{"compound": "monolayer-H-terminated diamond(111) (one H per top C)", "system": "Mo atom (in ClMoO2; bonded to 2 O and Cl, and to C of the surface) of the adsorbed product of the step C-H* + MoO2Cl2 → C-MoO2Cl* + HCl, adsorption density 1.14 nm⁻²", "method": "r2SCAN ΔSCF on r2SCAN+rVV10 geometries", "remark": "not checked against measurements; the product may have lower forms; less sure, as electrons probably drifted into a level that the hole pulls down; less sure for a transition metal in a compound", "ΔBE(Mo 3d5/2) vs. Mo bonded to 2 O and 2 Cl in MoO2Cl2(g) [eV]": -4.11, "electronic relaxation component of the Mo 3d5/2 core-electron binding energy (CEBE) shift from Mo coordinated by 2 O and 2 Cl in gas-phase MoO2Cl2 [eV]": -2.43}
{"compound": "amorphous Ta2O5 surface at a coverage of 4.7 OH per nm²", "system": "Mo atom (bonded to 2 O and 2 Cl, and to 2 O of the surface) of intact adsorbed MoO2Cl2, adsorption density 0.79 nm⁻²", "method": "HSE06 ΔSCF on r2SCAN+rVV10 geometries", "remark": "not checked against measurements; one small patch, and a learned potential made the glass; the surface is metastable, as it has a lower form; less sure, as electrons probably drifted into a level that the hole pulls down; less sure for a transition metal in a compound", "ΔBE(Mo 3d5/2) vs. Mo bonded to 2 O and 2 Cl in MoO2Cl2(g) [eV]": -1.98}